Calculated properties

At the r²SCAN level, C migration by the interstitial mechanism in HfN (space group Fm-3m) (at rest C takes a site of N and pushes that atom out, at the highest saddle for diffusion in three dimensions, C next to 4 N and 4 Hf) shows a nearest C–N separation of 1.84 Å, a nearest C–Hf separation of 2.00 Å, a d(C–nearest ideal N site) of 1.61 Å and a C jump distance of 0.62 Å.

At the HISS level, a substitutional Pt impurity at the Zr site in monoclinic ZrO<sub>2</sub> (total spin moment of 1 μB in the -3 charge state and 0 μB in the -4 charge state, with a metastable structure in the -3 charge state) (remark: it has rearranged away from the named sites; one charge is never the lowest (negative U); such values missed their lab check) shows a Franck–Condon shift d<sub>FC</sub> in charge state -3, from the geometry of charge state -4 of 1.33 eV, a Huang-Rhys parameter for charge state -3, from the relaxed geometry of charge state -4 of 48, a ħΩ (charge -3, -3/-4 configuration coordinate) of 23 meV, a Franck–Condon shift d<sub>FC</sub> in charge state -4, from the geometry of charge state -3 of 1.56 eV, a Huang-Rhys parameter for charge state -4, from the relaxed geometry of charge state -3 of 65 and a ħΩ (charge -4, -3/-4 configuration coordinate) of 21 meV.

At the ωB97X-D3(BJ) level, an intermediate of the gas-phase ligand exchange Ta(N(CH3)2)5 + SiH2Cl2 → TaH(N(CH3)2)4 + SiHCl2N(CH3)2 (singlet, with both the old and the new bonds) shows an entropy minus the summed entropies of the isolated reactants, all at 1 bar and 298 K of -209.3 J/(mol K), a r(Ta–Si) for the extra bond linking the two reactants of 3.03 Å, a bond order (Mayer) of the additional Ta···Si bonding interaction between the reactants of 0.18 and a net charge of the first reactant fragment from Hirshfeld population analysis of 0.24 e.

At the ωB97M-V/SMD//B3LYP-D4 level, the aqueous cleavage of the Ge-Ge bond of Ge(GeH3)2(OH)-GeH3 (a cluster model of germanium) by water (helped by H3PO4) (3 further explicit waters, etchant at 1 mol/L, direct path with no adduct) (remark: this method missed its lab check) shows a reactant complex (RC) electronic energy relative to infinitely separated reactants of -45.7 kJ/mol, an electronic energy of the first transition state relative to the separated reactants (Ge-O forms, Ge-Ge breaks and 2 H transfers) of 91.8 kJ/mol, an electronic energy of the reaction intermediate (bond broken, new group bound to the centre) relative to the isolated reactants of 87.6 kJ/mol, an electronic energy ΔE of the second TS (transfer of 3 H) measured from the separated reactants of 101.1 kJ/mol and an electronic energy of the post-reaction complex with respect to the separated reactants of -39.2 kJ/mol.

According to PBEsol + non-self-consistent spin-orbit coupling, a free-standing 1.13 nm thick (111) film of Pt (space group Fm-3m) (5 atomic layers, with 7.5 N atoms/nm² adsorbed in an ordered layer on the top face, 300 K, current along [10-1]) (remark: not checked against measurements) has a ballistic conductance per unit width of 15.6 G₀/nm, a ballistic conductance per unit area of 1.07 ×10¹⁵ S/m², a ballistic conductance per unit area relative to bulk of 0.608, a ratio of electrical conductivity to that of the bulk for a common constant relaxation time of 0.416 and a ballistic conductance normalised by that of the bare film for the same transport direction of 0.684.

According to r²SCAN ΔSCF, an O atom (neighbours In at 2.08 Å (which has 5 O), In at 2.17 Å (5 O), In at 2.18 Å (5 O), In at 2.32 Å (6 O)) in non-crystalline In–Ga–Zn oxide with [In]:[Ga]:[Zn] = 5:1:6 (defect-free quenched configuration #6) (remark: not checked against measurements; a learned potential made the glass) has a core-electron binding energy shift ΔCEBE of O 1s from the O mean in the defect-free film of 0.25 eV.

According to RPBE//r²SCAN+rVV10, a neutral S atom on Ge's site in Cl/Ge(001)-(2×1) (periodic surface cell, 1.28 nm²) (remark: r2SCAN+rVV10 missed its lab check; the dopant has lost some of that site's bonds) has an E(layer 4, between dimer rows) − E(layer 9) of -0.24 eV.

According to PBEsol on HSE06 geometries, a substitutional S impurity at the O site paired with a substitutional Ca impurity at the Hf site in monoclinic HfO<sub>2</sub> (space group No. 14) (charge -1, spin 1/2, on the O site with 3 Hf at a mean 2.08 Å, about C1 symmetry, nucleus: O with 3 Hf at 2.08 to 2.15 Å, 2.57 Å from the atom with the most spin) (remark: this charge is never the stable one; the sign means little, as η is near 1) has an eQV_zz/h at the ¹⁷O nucleus of -1.13 MHz.

At the HSE level, Sr on Al's site in wurtzite AlN (space group P63mc) (charge +2, spin 3/2, about Cs symmetry, nucleus: Al with 4 N at 1.87 to 1.92 Å, 1.92 Å from the atom with the most spin) (remark: the ground state is unsure) shows a ²⁷Al quadrupolar coupling constant of 7.81 MHz, an asymmetry of the EFG tensor of 0.02, a spin density integrated over the atom's Voronoi cell of -0.005 electrons, a l = 0 projected spin population in the atom's PAW sphere of -0.003 electrons, a p-orbital spin population in the atom's PAW sphere of -0.006 electrons and an integrated d spin density inside the atomic PAW sphere of 0.003 electrons.

According to r²SCAN, a substitutional N impurity at the C site paired with C on the Si site in β-SiC (3C polytype, charge 0, C3v symmetry, atom: the defect's N, with 3 Si as neighbours) has an ω<sub>E</sub> (stiffest axis, all other atoms clamped) of 742 cm-1, an Einstein wavenumber along the intermediate principal axis (all other atoms fixed) of 741 cm-1 and a single-atom vibrational frequency in the softest direction with all other atoms frozen of 480 cm-1.

At the optB88-vdW//rev-vdW-DF2 level, bond scission in HCN* giving CH* + N* on Si-terminated tetragonal WSi<sub>2</sub>(112) after adsorption of an additional 14.5 Si atoms nm⁻² (cell cross-section 1.24 nm^2) (remark: not checked against measurements; an adsorbed state may be short-lived; the search may have missed a lower arrangement of the layer) shows a reaction energy with each species adsorbed separately of -1.90 eV.

At the r²SCAN level, the (100) face of KTaO<sub>3</sub> (space group No. 221) (cubic perovskite, 16.0-Å slab with a stepped surface, in-plane cell 5.64 × 5.64 Å, Ta atom 2.31 Å deeper than the outermost atom) (remark: may depend on the slab's thickness) shows a Bader charge of 2.85 e and a nearest Ta–O separation of 1.844 Å.

According to HSE06-D3(BJ)//r²SCAN+rVV10, the ligand transfer F* + WCl6 → Cl* + WFCl5, which hands Cl to a top Li atom (originally bonded to 5 F) on LiF(100) (1.18 nm² cell) (remark: r2SCAN+rVV10 missed its lab check on barriers; a higher saddle may lie on the way; a lower path may exist) has an intrinsic barrier from the adsorbed state of 1.19 eV, a transition-state energy relative to the separated reactants of 0.42 eV, an E<sub>a</sub>,rev (from the adsorbed products) of 1.29 eV and an overall barrier including desorption (largest rise from any state to a later one) of 1.19 eV.

According to TASK, H_i point defect near the interface of a-Al<sub>2</sub>O<sub>3</sub> on a-SiO<sub>2</sub> (d = 0.7 Å from interface 1 into a-SiO<sub>2</sub>, bonding: 1 O (q = +1), 2 Al (q = -1)) (remark: one site in one model; its depth differs with its charge; the same calculation in HSE06 missed its lab check) has a U_eff = E(q+1) + E(q−1) − 2E(q) at q = 0 of -3.36 eV.

According to r²SCAN, a Ga atom (bonded to 4 O; 2.98 Å from the defect) at interstitial H (charge +1; as a hydroxyl; nearest metals Ga at 2.3 Å, Ga at 2.4 Å, In at 2.5 Å, Ga at 3.0 Å and In at 3.0 Å) in In-Ga-O in the amorphous phase (In:Ga at. ratio 1:2) (remark: not checked against measurements; a learned potential made the glass; without the cell's charged background, about 0.2 eV higher per unit of positive charge; with the core hole its sign may differ) has a Ga 1s BE shift (initial state only) vs. mean Ga BE of the defect-free film of 0.04 eV and an initial-state ΔBE(Ga 1s) vs. the same atom without the defect of 0.03 eV.

According to HSE06 on r²SCAN geometries, an O atom (bonded to 1 In and 2 Ga; 3.96 Å from the defect) at an O vacancy holding two H (charge 0; as two H on metals; the missing O was bonded to 2 In and 1 Ga; nearest metals Ga at 1.7 Å, In at 2.2 Å, In at 2.2 Å, In at 3.6 Å and Ga at 3.7 Å) in In-Ga-O in the amorphous phase (In:Ga at. ratio 1:1) (remark: such values missed their lab check; a learned potential made the glass) has a ¹⁷O quadrupolar coupling constant C_Q of 5.32 MHz.

According to r²SCAN, the B_i-O_i defect pair in Ru (space group No. 194) (96-site cell, pair separation 1.55 Å, 3 common host neighbours, B with 6 and O with 4 Ru neighbours) has an excess relaxation volume of the pair over the two separated defects combined of -0.5 Å^3, a largest displacement among the host lattice atoms of 0.44 Å, a partial charge on boron from Bader analysis of 0.36 e, a nearest B–Ru separation of 2.03 Å, a partial charge on oxygen from Bader analysis of -1.19 e and a nearest O–Ru separation of 1.93 Å.

At the r²SCAN with a full core hole level, an O atom (of a hydroxyl; neighbours Zn at 1.90 Å (which has 4 O), In at 2.14 Å (5 O); H at 0.972 Å; 0.97 Å from the defect) at interstitial H (charge +1; as a hydroxyl; nearest metals Zn at 2.5 Å, In at 2.7 Å, Zn at 3.0 Å, Zn at 3.1 Å and Ga at 3.4 Å) in underdense amorphous InGaZnO<sub>4</sub> of density 5.24 g/cm³ (broadened by 1 eV, energy scale aligned to the experimental peak of ZnO) (remark: such values missed their lab check; a learned potential made the glass; includes a lasting rearrangement of the glass) shows an O K-edge absorption onset at a cross section of 0.25 Mb of 533.32 eV, an intensity-weighted mean energy of the O K-edge absorption (528–548 eV) of 539.23 eV, a X-ray absorption peak energy E<sub>p</sub> (O K edge, 1st of 2 peaks) of 537.5 eV and an O K-edge NEXAFS peak energy (2nd peak out of 2) of 545.1 eV.

At the optB86b-vdW on r²SCAN geometries level, vacancy-mediated Nb diffusion in TiAl<sub>3</sub> (space group No. 139) (initial configuration Nb on Al site plus V(Al), ground-state pair has Nb shifted to the Ti site) (remark: not checked against measurements; the host rearranges differently round the pair and the lone vacancy) shows a solute–vacancy binding enthalpy at 0 K (positive when the pair is bound) of 0.48 eV.

According to transition-state theory with Eckart tunneling on ωB97M-V//ωB97X-D3(BJ), the gas-phase protolysis Mo((CH3)3CN)2Cl2 + CH3OH → Mo((CH3)3CN)2(CH3O)Cl + HCl (remark: this method missed its lab check on rates) has a log10(k<sub>∞</sub>/cm³ molecule⁻¹ s⁻¹) at 100 °C of -19.3, a log10(k<sub>∞</sub>/cm³ molecule⁻¹ s⁻¹) at 200 °C of -18.3, a log10(k<sub>∞</sub>/cm³ molecule⁻¹ s⁻¹) at 300 °C of -17.7 and a log10(k<sub>∞</sub>/cm³ molecule⁻¹ s⁻¹) at 400 °C of -17.2.

At the HSE06 on r²SCAN geometries level, an O atom (bonded to 1 In and 3 Zn; to 2 In and 2 Zn without the defect; 1.88 Å from the defect) at an O vacancy holding one H (charge +1; as H on metal; the missing O was bonded to 3 In and 2 Zn; nearest metals Zn at 1.9 Å, In at 2.1 Å, In at 2.5 Å, In at 2.7 Å and Zn at 2.7 Å) in amorphous In-Zn oxide (In:Zn = 1:2) (remark: such values missed their lab check; a learned potential made the glass) shows a ¹⁷O quadrupolar coupling constant C_Q of 2.92 MHz.

At the transition-state theory on PBEsol level, a single Cu adatom at an A step (with a square microfacet) of Ti(0001) (remark: the same calculation in r2SCAN+rVV10 missed its lab check on barriers; the prefactor is assumed, and may be tenfold off) shows an exchange rate per path for step descent at 25 °C of 2.3e+07 s⁻¹, an exchange rate per path for step descent at 100 °C of 2.3e+08 s⁻¹, an exchange rate per path for step descent at 250 °C of 3.2e+09 s⁻¹ and an exchange rate per path for step descent at 400 °C of 1.4e+10 s⁻¹.

According to r²SCAN-D4//rev-vdW-DF2, solid Re(C10H8N)(CO)3 (C10H8N has SMILES C1=C[N-]C(=C2C=CC=C2)C=C1) (molecular crystal, SG P21/c, 4 f.u./primitive cell) (remark: the same calculation in rev-vdW-DF2 missed its lab check on differences between like compounds) has a static energy of sublimation ΔE<sub>sub</sub>, phonons and molecular vibrations excluded of 118.0 kJ/mol, a molar enthalpy of sublimation at T = 298 K of 112.3 kJ/mol and a ΔE<sub>disp</sub> (D4 part of the static sublimation energy) of 65.3 kJ/mol.

According to HSE06 ΔSCF on r²SCAN+rVV10 geometries, an O atom (in HO4Ru; bonded to Ru, and to Ge of the surface) of reacted RuO4 (turned into HO4Ru (with H from the slab, on Ge)) on (OH + H)/Ge(100)-(2×1) (one pair per dimer, all OH on one side of the row) (surface coverage 0.78 nm⁻²) (remark: not checked against measurements; other products may be lower) has an O 1s binding energy shift relative to O bonded to Ru in gas-phase RuO<sub>4</sub> of -4.90 eV.